We ran r2SCAN+D3(BJ)-ATM on ordered Mg<sub>0.5</sub>Zn<sub>0.5</sub>S<sub>0.25</sub>Te<sub>0.75</sub> [Cm] and found that its calculated electronic band gap is 1.64 eV.
We ran DFT (r2SCAN) on Al<sub>3</sub>PAsSb [P3m1] ((11-20) plane strained biaxially by +2.4%) and found that its calculated electronic band gap is 0.61 eV.
When BaSr<sub>2</sub>Pb<sub>3</sub>Se<sub>5</sub>S [P1] is calculated with GLLB-SC, the calculated electronic band gap is 2.89 eV.
When ScZn<sub>3</sub>InO<sub>6</sub> [R3m] (2 GPa) is calculated with GW (G₀W₀@r2SCAN), the calculated electronic band gap is 3.12 eV.
We ran rVV10 on Pb<sub>2</sub>SBr<sub>2</sub> [R-3m] and found that its calculated electronic band gap is 1.34 eV.
When ordered Ta<sub>2.5</sub>Nb<sub>1.5</sub>Al<sub>0.5</sub>Ga<sub>0.5</sub>Ge [P1] is calculated with hybrid DFT (HSE06), the calculated electronic band gap is 0.00 eV.
When Sr8Pt2PdAu [P-1] is calculated with DFT (r2SCAN), the calculated electronic band gap is 0.00 eV.
When CsLiMgS<sub>2</sub> [C2/m] is calculated with evGW0@r2SCAN, the calculated electronic band gap is 5.28 eV.
When TeP<sub>2</sub>O<sub>6</sub>F<sub>2</sub> [P-3] (+1% equibiaxial strain in (0001), other strain components zero) is calculated with DFT (LDA), the calculated electronic band gap is 3.80 eV.
When ordered Ga<sub>1.5</sub>Al<sub>1.5</sub>P<sub>2</sub>Bi [Pmm2] is calculated with DD-RSH-CAM, the calculated electronic band gap is 0.79 eV.
We ran DFT (LDA) on CuCoS<sub>2</sub> [P2<sub>1</sub>/m] (remark: doubtful: the gap is so narrow that the bands may be crossed or inverted) and found that its calculated electronic band gap is 0.10 eV.
We ran hybrid DFT (HSE06) on Al3BP4 [R3m] and found that its calculated electronic band gap is 1.85 eV.